[DFT-r2SCAN] MgSn2 in C2/m, (110) surface, 9.2 Å film: workfunction = 3.9 eV
[DFT-HSE06] BaCaSb in No. 129, (100)-oriented surface, 7.4-Å-thick slab: workfunction = 2.8 eV
[r²SCAN+SOC] TiRh5Ga4 in No. 123, (110)-oriented surface, 4.2-Å-thick slab: workfunction = 4.6 eV
[mTASK] Au2SbTe in R-3m, (11-20) surface, 6.1 Å film: workfunction = 4.0 eV
[vdW-DF2] CoPt8 in No. 139, (100)-oriented surface, 8.2-Å-thick slab: workfunction = 5.7 eV
[DFT-HSE06] BaCu2Al in No. 194, (10-10)-oriented surface, 7.4-Å-thick slab: workfunction = 3.0 eV
[DFT-r2SCAN] LaZn3Si in No. 107, (100)-oriented surface, 4.2-Å-thick slab: workfunction = 3.6 eV
[DFT-PBEsol] TiAu2Al in No. 225, (110)-oriented surface, 9.0-Å-thick slab: workfunction = 4.7 eV